Simulation summary

Within r²SCAN+rVV10, epitaxial V strained to the in-plane lattice of Mg(0001) (remark: this method missed its lab check on wetting) is found to have an energy per atom to add monolayer 1 from the unstrained bulk metal (negative if it wets) of 1.58 eV, an energy per atom to add monolayer 2 from the unstrained bulk metal of 0.09 eV, an energy per atom to add monolayer 3 from the unstrained bulk metal of 0.56 eV, a change in surface energy from the first monolayer, against the bulk metal of 2.89 J/m², a binding energy per atom of the first monolayer against free atoms (positive if bound) of 3.33 eV and an energy per atom to bury the first monolayer under the substrate's top layer of -0.41 eV.